pristine (10-10)-oriented slab of wurtzite-phase ZnO, S atom (bonded to H and C, and to Zn of the surface) of intact adsorbed EtSH, adsorbate coverage of 0.75 per nm² by r²SCAN+rVV10 (remark: at best metastable, as a reacted form is lower) => bond length S-H 1.35 Å, bond length S-C 1.83 Å, bond length S-Zn (to the surface) 2.39 Å, height above the adsorbate-free surface's top heavy atom 2.1 Å
fully H-covered Si(111) (one terminal H per top Si), S atom (in SH; bonded to H, and to Si of the surface) of reacted atomic S (turned into SH (with H from the slab, on Si)), adsorbate coverage of 0.87 per nm² by r²SCAN+rVV10 (remark: other products may be lower) => bond length S-H 1.35 Å, bond length S-Si (to the surface) 2.16 Å, height above the adsorbate-free surface's top heavy atom 2.1 Å